DFT results

Within optB88-vdW//rev-vdW-DF2, the reaction Ru(cymene)(tmm)(g) + 14 NH3(g) → Ru(s) + 14 HCN(g) + 24 H2(g) (cymene: p-cymene, tmm: trimethylenemethane) (remark: this method missed its lab check, putting depositions too far uphill) is found to have a reaction energy without zero-point or thermal corrections of 29.04 eV, a ΔG$_{rxn}$ (200 °C, each gas at 1 bar) of 8.78 eV, a ΔG$_{rxn}$ (300 °C, each gas at 1 bar) of 5.71 eV and a ΔG$_{rxn}$ (400 °C, each gas at 1 bar) of 2.58 eV.

the reaction Rh(EtCp)(cod)(g) + 39/2 HCHO(g) → Rh(s) + 39/2 CO(g) + 15 CH4(g) (cod: 1,5-cyclooctadiene) was studied in r2SCAN+rVV10//rev-vdW-DF2 (remark: this method missed its lab check, putting depositions too far uphill), where its reaction energy without zero-point or thermal corrections equals -7.88 eV, its ΔG$_{rxn}$ (200 °C, each gas at 1 bar) equals -18.08 eV, its ΔG$_{rxn}$ (300 °C, each gas at 1 bar) equals -20.08 eV and its ΔG$_{rxn}$ (400 °C, each gas at 1 bar) equals -22.06 eV.

Within RPBE//rev-vdW-DF2, the reaction MoO2Br2(g) + 2 NH3(g) → Mo(s) + N2(g) + 2 HBr(g) + 2 H2O(g) (remark: this method missed its lab check, putting depositions too far uphill) is found to have a reaction energy without zero-point or thermal corrections of 2.49 eV, a ΔG$_{rxn}$ (200 °C, each gas at 1 bar) of 0.97 eV, a ΔG$_{rxn}$ (300 °C, each gas at 1 bar) of 0.71 eV and a ΔG$_{rxn}$ (400 °C, each gas at 1 bar) of 0.45 eV.

the reaction CH3CH2I(g) → C(s) + CH4(g) + HI(g) was studied in optB88-vdW//rev-vdW-DF2 (remark: not checked against measurements), where its reaction energy without zero-point or thermal corrections equals -0.24 eV, its ΔG$_{rxn}$ (200 °C, each gas at 1 bar) equals -0.92 eV, its ΔG$_{rxn}$ (300 °C, each gas at 1 bar) equals -1.03 eV and its ΔG$_{rxn}$ (400 °C, each gas at 1 bar) equals -1.14 eV.

Within r2SCAN+rVV10//rev-vdW-DF2, the reaction CoCp(CO)2(g) + 16/7 Al(CH3)3(g) → CoAl(s) + 9/7 Al(CH3)2Cp(g) + 2 CO(g) + 20/7 CH4(g) (remark: this method missed its lab check, putting depositions too far uphill) is found to have a reaction energy without zero-point or thermal corrections of -1.00 eV, a ΔG$_{rxn}$ (200 °C, each gas at 1 bar) of -2.36 eV, a ΔG$_{rxn}$ (300 °C, each gas at 1 bar) of -2.63 eV and a ΔG$_{rxn}$ (400 °C, each gas at 1 bar) of -2.89 eV.

the reaction Ir(C2H4)2Cp(g) + 49/2 H2O2(g) → Ir(s) + 9 CO2(g) + 31 H2O(g) was studied in rev-vdW-DF2 (remark: this method missed its lab check, putting depositions too far uphill), where its reaction energy without zero-point or thermal corrections equals -77.23 eV, its ΔG$_{rxn}$ (200 °C, each gas at 1 bar) equals -86.97 eV, its ΔG$_{rxn}$ (300 °C, each gas at 1 bar) equals -88.90 eV and its ΔG$_{rxn}$ (400 °C, each gas at 1 bar) equals -90.78 eV.

the reaction Ni(iPr-dad)2(g) + SiCl4(g) + 2 H2(g) → NiSi(s) + 2 CH3C(CH2)NH2(g) + 2 CH2CNH(g) + 3 C2H4(g) + 4 HCl(g) (iPr-dad: 1,4-diisopropyl-1,4-diazabutadiene) was studied in r2SCAN+rVV10//rev-vdW-DF2 (remark: this method missed its lab check, putting depositions too far uphill), where its reaction energy without zero-point or thermal corrections equals 8.98 eV, its ΔG$_{rxn}$ (200 °C, each gas at 1 bar) equals 2.43 eV, its ΔG$_{rxn}$ (300 °C, each gas at 1 bar) equals 1.19 eV and its ΔG$_{rxn}$ (400 °C, each gas at 1 bar) equals -0.05 eV.

the reaction MoI4(g) + Si3H8(g) → MoSi2(s) + SiI4(g) + 4 H2(g) was studied in rev-vdW-DF2 (remark: this method missed its lab check, putting depositions too far uphill), where its reaction energy without zero-point or thermal corrections equals -3.69 eV, its ΔG$_{rxn}$ (200 °C, each gas at 1 bar) equals -4.96 eV, its ΔG$_{rxn}$ (300 °C, each gas at 1 bar) equals -5.19 eV and its ΔG$_{rxn}$ (400 °C, each gas at 1 bar) equals -5.42 eV.